DFT results

Q: What does HSE06 on r2SCAN geometries give for a Ga atom (bonded to 4 O; 2.93 Å from the defect) at an O vacancy holding one H (charge -1; as H on metal; the missing O was bonded to 3 Ga; nearest metals Ga at 1.9 Å, Ga at 2.0 Å, Ga at 2.5 Å, Ga at 2.9 Å and Zn at 3.0 Å) in a-Ga-Zn-O (cation ratio Ga:Zn = 5:1) (remark: such values missed their lab check; a learned potential made the glass; metals trap two of the electrons; includes a lasting rearrangement of the glass)?
A: The NQCC C_Q for Ga-71 is 12.1 MHz.

Q: What does BEEF-vdW on rev-vdW-DF2 geometries give for an ordered monolayer of the amine C10H6F17N (R-NH2 → RNH2*, R = 1H,1H,2H,2H-perfluorodecyl) on clean rutile GeO2(110) (molecular coverage 3.74 nm⁻², 2 per periodic cell) (remark: this kind of calculation missed its lab check; sensitive to the slab's thickness; such changes were mostly too negative)?
A: The work function shift relative to the uncoated surface, from the vacuum potential step in the absence of band bending is -1.85 eV.

Q: What does HSE06-D3(BJ)//r2SCAN+rVV10 give for the reaction Mg* + Cl* + Hdmae(g) → Mg(dmae)* + HCl(g) (dmae = 2-dimethylaminoethoxide) at a top Mg atom (originally bonded to 5 Cl) on (10-14) MgCl2 (A = 1.56 nm² per surface cell) (remark: not checked against measurements)?
A: The energy of reaction for ligand uptake is -0.61 eV.

Q: What does transition-state theory on rev-vdW-DF2 on r2SCAN+rVV10 geometries give for one He atom in amorphous-phase TiSi2O6 (remark: not checked against measurements; a learned potential made the glass; uncertain by an order of magnitude or more; a real film may be far more permeable)?
A: The base-10 logarithm of the dilute-gas permeability P in mol/(m s Pa) at 25 °C, median across 5 cells is -18.9, the base-10 logarithm of the dilute-gas permeability P in mol/(m s Pa) at 200 °C, median across 5 cells is -16.7, the base-10 logarithm of the dilute-gas permeability P in mol/(m s Pa) at 400 °C, median across 5 cells is -15.6 and the base-10 logarithm of the dilute-gas permeability P in mol/(m s Pa) at 900 °C, median across 5 cells is -14.5.

Q: What does HSE06 on r2SCAN geometries give for vanadium-doped germanium (Fd-3m) with a substitutional dopant concentration of 6.8×10²⁰ cm⁻³ (1.56 at.%) (periodically doped with neutral impurities, r2SCAN cell parameters from before doping, excluding SOC, CB edge read at the L point) (remark: not checked against measurements)?
A: The Fermi level position below the VBM in a rigid-band model of the undoped host with the same number of holes is 0.322 eV and the DOS at the Fermi level in the rigid-band approximation (undoped host, same hole density) is 3.4e+21 per eV per cm³.

Q: What does RPBE//rev-vdW-DF2 give for the reaction Ru(C6H6)(tmm)* → Ru(CH2C(CH)CH2)(C6H6)* + H* on Ru(0001) precovered with 10.1 O per nm² (1.59 nm² cell, tmm: trimethylenemethane) (remark: the reactant is unbound in this method, so this means little)?
A: The transition-state energy relative to the adsorbed reactant is 1.28 eV.

Q: What does r2SCAN molecular dynamics give for the recoil ejection of HfCl from the surface of reconstructed, initially unterminated m-HfO2(001) with 2 Cl substituting for each O (2.8 per nm²) (HfCl with its bridging ligands kicked collectively along the outward normal, 4 Hf–O + 1 Hf–Cl + 1 Cl–Hf bonds to the surface, Hf depth 3.39 Å below the top atom, cell area 1.06 nm², 0 K) (remark: not checked against measurements; may be off, as the trajectory didn't conserve energy well; it passes close to another atom; the threshold for a recoil of one of its atoms alone could be quite different)?
A: The recoil ejection threshold for Hf leaving as HfCl2O is 16.9 eV.

Task: estimate the r2SCAN+rVV10 result for the reaction Si-H* + SiH2(NEt2)2 → Si-NEt2* + SiH3(NEt2) (ligand's swap with surface hydrogen) on H-terminated Si(100)-(2×1) with one H per dimer atom (lateral cell size 1.18 nm²).
Answer: vibrational zero-point contribution to the adsorption energy ΔE_ads in the pre-reaction complex 0.00 eV and ZPE correction to the reaction energy from separated reactants to separated products -0.02 eV

Q: What does DFT (r2SCAN) give for the H_i-Be_B complex in cubic BAs (ground-state configuration in each charge state) (remark: not checked against measurements)?
A: The relaxation volume of the defect with charge 0 is 9.5 Å3, the biaxial strain coefficient of the defect formation energy ((001) plane, tensile positive), lowest value over all orientations, charge state 0 is -132 meV/%, the max. slope of formation energy vs. (001) biaxial tensile strain across orientational variants of the defect, charge 0 is -120 meV/%, the rate of change of the formation energy with uniaxial-stress tensile strain along [110], q = 0, lowest value over orientations is -72 meV/% and the strain sensitivity of the defect formation energy under [110] uniaxial tensile stress, signed maximum over orientations (q = 0) is -46 meV/%.

Q: What does RPBE on r2SCAN geometries give for K on Ti's site in amorphous Ru50Ti50 (mean over sites) (remark: not checked against measurements; a learned potential made the glass; only 1 site gave a value)?
A: The substitutional defect formation energy (bulk K and bulk Ti reservoirs) is 5.55 eV.

Task: estimate the DFT (r2SCAN) result for O substituting for N at the (10-12) twin boundary in WC-type TaN (substituting on the most open N site, one solute atom per 0.69 nm²) (remark: not checked against measurements).
Answer: ΔE_seg from a substitutional site in bulk TaN (negative = attractive) -1.27 eV

Q: What does r2SCAN ΔSCF on r2SCAN+rVV10 geometries give for a surface Ti atom (bonded to 8 Si, and to I of the adsorbate; level with the adsorbate-free surface's top heavy atom; one of 4 alike) beside reacted SiI4 (split into Si (on Si and Ti) and 4 × I (on Ti)) on bare C54-TiSi2(001) (coverage 0.64 per nm²) (remark: its lab check passed, but had no case like this; the thin slab distorts; the surface is metastable, as it has a lower form; other products may be lower)?
A: The XPS chemical shift of Ti 2p3/2 from the substrate component is 0.70 eV, the Ti 2p3/2 core-level shift excluding final-state screening, relative to the same line of the substrate is 0.90 eV and the ΔBE_final(Ti 2p3/2) vs. substrate peak is -0.20 eV.